[DFT (r2SCAN)] underdense amorphous InGaZnO4 of density 5.24 g/cm³, O atom (bonded to 2 Ga and 1 Zn; 3.14 Å from the defect) at interstitial H (charge +1; as a hydroxyl; nearest metals In at 2.6 Å, In at 2.6 Å, In at 2.9 Å, Ga at 3.1 Å and In at 3.1 Å) (remark: not checked against measurements; a learned potential made the glass; without the cell's charged background, about 0.2 eV higher per unit of positive charge; with the core hole its sign may differ): initial-state O 1s core-level binding energy shift relative to the O average in the defect-free film = -0.40 eV, O 1s binding energy shift in the initial-state approximation, relative to the same atom without the defect = 0.03 eV